* amorphous InZnO_x (In/Zn = 1/5), O atom (bonded to 2 In and 2 Zn at 1.96 to 2.30 Å), defect-free, quenched sample 2: LAK on r2SCAN geometries (remark: such values missed their lab check; a learned potential made the glass) C_Q(¹⁷O) 1.59 MHz
* 4H-SiC(000-1), with one H on each top C atom, O atom (in OH; bonded to H, and to C of the surface) of reacted atomic O (turned into OH (with H from the slab, on C)), coverage 1.02 per nm²: r2SCAN+rVV10 (remark: other products may be lower) r(O-H) 0.96 Å, r(O_ads–C_surf) 1.48 Å, height above the topmost non-hydrogen atom of the adsorbate-free surface 1.5 Å
* SrHg [Pm-3m], r2SCAN structure: HSE06 + Boltzmann transport with a constant mean free path (remark: the same calculation in r2SCAN missed its lab check) effective carrier density derived from the magnitude of the averaged Hall coefficient at 295 K 10.8 ×10²² cm⁻³, Hall mobility μH at 295 K per nanometer of mean free path 0.427 cm2/V·s
* baddeleyite-type hafnium(IV) oxide, complex formed by a F substitutional on O and a N interstitial, in its lowest form at each charge: HSE (remark: the pair may not be bound; not checked against measurements) Fermi level above EV at which the stable charge state changes between +2 and 0, for a hydrostatic volume change of -1.5% 2.261 eV, Fermi level above EV at which the stable charge state changes between +2 and 0, for a hydrostatic volume change of +1.5% 2.213 eV, thermodynamic transition level ε(+2/0) relative to the valence band maximum under -2% biaxial strain in the (001) plane 2.221 eV, thermodynamic transition level ε(+2/0) relative to the valence band maximum under +2% biaxial strain in the (001) plane 2.272 eV, CTL (+2/0) referenced to the valence band edge at -1% strain, uniaxial loading along [100] 2.262 eV, CTL (+2/0) referenced to the valence band edge at +1% strain, uniaxial loading along [100] 2.200 eV